Task: estimate the r²SCAN result for tetragonal TaVRu in No. 107.
Answer: mean interband ε2 from 800 to 2500 nm 47

Q: What does r²SCAN give for rhombohedral Ba₃Mg₂Al₇ in No. 166?
A: The colour CIELAB (L*) is 84, the colour CIELAB (a*) is -1, the colour CIELAB (b*) is 1 and the colour CIELAB (C*) is 1.